Q: What does DFT-r2SCAN give for CoPd9Au2 in P4/mmm?
A: The density of states at the Fermi energy including spin-orbit interaction is 0.93 per eV per atom.